{"compound": "TaW2MoS8", "space_group": "Pmm2", "method": "PBE+D3(BJ)", "density [g/cm³]": 7.063, "mean distance to the nearest neighbour [Å]": 2.412, "lattice constant a [Å]": 3.192, "lattice constant b [Å]": 11.99, "lattice constant c [Å]": 5.534, "mean distance from the Ta site to its 6 nearest neighbours [Å]": 2.440}
{"compound": "FeCoNi6 intermetallic", "space_group": "P4/mmm", "method": "PBEsol", "density [g/cm³]": 9.227, "mean distance to the nearest neighbour [Å]": 2.454, "lattice constant a [Å]": 3.475, "lattice constant c [Å]": 6.959, "mean distance from the Fe site to its 12 nearest neighbours [Å]": 2.462}